Compound	Space group	Theory	Result
HfZrInC	P-3m1, #164	DFT (r2SCAN)	In 5p-band center vs. E<sub>F</sub> (occupied states) -2.35 eV; occupation n_2p per C atom 3.3; C 2p-band center vs. E<sub>F</sub> (occupied states) -3.40 eV
Lu<sub>2</sub>Cr<sub>2</sub>C<sub>3</sub>	C2/m, #12	DFT (r2SCAN)	C 2p-band center vs. E<sub>F</sub> (occupied states) -3.77 eV